formula  system  functional  remark  nuclear quadrupole coupling constant C_Q of ¹⁷O [MHz]  η (EFG)
amorphous InGaZnO4  O atom (bonded to 3 Ga; 3.92 Å from the defect) at an O vacancy (charge 0; the missing O was bonded to 3 In and 1 Ga; nearest metals In at 1.5 Å, In at 2.1 Å, Ga at 2.5 Å, In at 2.8 Å and Ga at 3.5 Å)  r²SCAN  such values missed their lab check; a learned potential made the glass  6.52  0.33